- NiCu4Sn [F-43m]: WC (remark: doubtful: it includes the strain energy of another functional's geometry) formation energy from the elements 0.07 eV atom⁻¹
- Au7Ga [Fm-3m]: PBEsol volume per atom 16.9 A^3/atom
- AlGa2Mn3 [No. 65]: HSE06 D(E) averaged from about 0.2 eV below to about 0.2 eV above E_F 0.352 states/eV per atom, spin polarization P close to the Fermi level -18.87 %, largest local magnetic moment (spin contribution) 4.282 μ_B
- InAuTe4 [No. 12], ε_biax = -3% in the (001) plane: HSE06 (remark: without LO-TO splitting) highest phonon wavenumber at q = 0 (without LO–TO splitting) 179 cm⁻¹